Calculated properties

MgBF5 (010) [#15], outermost layer 2 F, subsurface B / DFT (r2SCAN) / outer atoms move out from slab middle (F): -0.14 Å
AcSF [P4/nmm], S vacancy / r2SCAN with HSE06 band edges (remark: further charges may be stable) / transition level above valence band (+2/+1): 2.46 eV / transition level below conduction band (+2/+1): 0.46 eV
indium formate [#173], zinc-for-indium substitution, in equilibrium with the host's decomposition products / r2SCAN+rVV10 with HSE06 band edges (remark: further charges may be stable) / formation energy with Fermi level at valence band top (charge 0): 2.31 eV / formation energy with Fermi level at valence band top (charge -1): 4.55 eV
Be2Ge2AsP3 [C2], Be vacancy, in the growth that favours it most / r2SCAN with HSE06 band edges / formation energy with Fermi level at valence band top (charge +2): 1.91 eV / formation energy with Fermi level at valence band top (charge +1): 2.14 eV / formation energy with Fermi level at valence band top (charge 0): 2.58 eV / formation energy with Fermi level at valence band top (charge -1): 3.21 eV / formation energy with Fermi level at valence band top (charge -2): 3.88 eV